DFT results

thermal ALD of RhSi on Si-terminated MnP-type RhSi(011) (axes b < a < c) from RhCl3, then SiH4, then H2, doses: 10 Pa for 2 s then 100 Pa for 10 s then 100 Pa for 10 s, with 5 s purges | a mean-field microkinetic model on RPBE//rev-vdW-DF2 (worse than guessing on published processes) (remark: this model missed its lab check; growth from the precursor alone may be false; some by-products' volatility is assumed; saturation is unsure, as dense layers rebuild the surface; unlimited, CVD-like growth from an endless supply of gas) | net areal density of Rh atoms added per cycle at 100 °C 7.7 atoms/nm² | net areal density of Si atoms added per cycle at 100 °C 7.7 atoms/nm²
thermal ALD of Rh on Rh(111) using Rh(CH2CHCH2)(CO)2 and HCOOH, doses: 10 Pa for 2 s then 100 Pa for 10 s, with 5 s purges | a mean-field microkinetic model on optB88-vdW//rev-vdW-DF2 (worse than guessing on published processes) (remark: this model missed its lab check; the model has no sink for the precursor's carbon, so any that stays limits growth; no growth of Rh, with solid C favoured; that may be false, as this functional puts deposition too far uphill) | net areal density of Rh atoms added per cycle at 100 °C 0.00 atoms/nm²